DFT results

Ba5AuAg4 (#123), (110) slab, 11.3 Å film by r2SCAN -> vacuum work function 2.3 eV
NbMo3S4Se4 (#8), freestanding sheet, 1 layer by r²SCAN+D3(BJ) -> vacuum work function 5.7 eV
Y3BiTe2 (#12), (100) slab, 12.3 Å film by HSE06 (remark: doubtful) -> vacuum work function 3.2 eV
RhPdAs (P4/nmm), (100) surface, 3.9 Å film by PBEsol (remark: doubtful) -> vacuum work function 4.8 eV
Bi3InSb2Te9, hafnium dopant on an antimony site (Hf_Sb) (site 2 of 2) in a sheet, 1 in 4 by LDA (remark: doubtful) -> vacuum work function 4.6 eV
WPt3Cu2 (#123), (110) slab, 5.9 Å film by r2SCAN -> vacuum work function 5.1 eV
Sr3Mg2Al4 (#12), (010) slab, 4.8 Å film by HSE06 -> vacuum work function 2.5 eV
Hf5Rh4Cu (#123), (110) slab, 4.6 Å film by PBEsol -> vacuum work function 4.0 eV
BaPd2Sn2 (#129), (100) slab, 7.1 Å film by HISS+SOC -> vacuum work function 3.5 eV
Sc3Ir2In3, thin film exposing the (10-10) face, about 13 Å thick (on the ordered crystal's own axes) by r2SCAN -> vacuum work function 3.6 eV
rock-salt InAs (Fm-3m), (110) surface, 12.0 Å film by PBEsol+D3(BJ) -> vacuum work function 4.7 eV [experiment: InAs (F-43m): work function 4.9 eV (single crystal, (110) face, n-type)]
La8AgCu2 (#12), (110) slab, 9.9 Å film by PBEsol -> vacuum work function 2.7 eV